{"formula": "Zn₂TaN₃", "sg": "#26", "xc": "r²SCAN+rVV10", "self-trapped hole (STH) binding energy [eV]": 0.12, "ε_STH − ε_VBM [eV]": 0.40}
{"formula": "BeZnGe₂As₄", "sg": "#82", "xc": "r²SCAN", "remark": "no self-trapped carrier was found", "self-trapped hole (STH) binding energy [eV]": 0.00}
{"formula": "Li₂MgF₄", "sg": "#91", "xc": "r²SCAN", "self-trapped hole (STH) binding energy [eV]": 2.16, "ε_STH − ε_VBM [eV]": 5.31, "self-trapped hole (STH) migration energy [eV]": 0.134}
{"formula": "CaB₂C₆", "sg": "#38", "xc": "r²SCAN", "remark": "no self-trapped carrier was found", "self-trapped hole (STH) binding energy [eV]": 0.00}
{"formula": "CuCd₂GaTe₄", "sg": "#82", "xc": "r²SCAN+rVV10", "remark": "no self-trapped carrier was found", "self-trapped hole (STH) binding energy [eV]": 0.00}
{"formula": "ZnHfN2", "sg": "P3m1", "xc": "r²SCAN+rVV10", "remark": "no self-trapped carrier was found", "self-trapped hole (STH) binding energy [eV]": 0.00}
{"formula": "Au₇PS₆", "sg": "#198", "xc": "r²SCAN", "remark": "no self-trapped carrier was found", "self-trapped hole (STH) binding energy [eV]": 0.00}
{"formula": "Ag₂GeTeS₂", "sg": "#44", "xc": "r²SCAN", "remark": "no self-trapped carrier was found", "self-trapped hole (STH) binding energy [eV]": 0.00}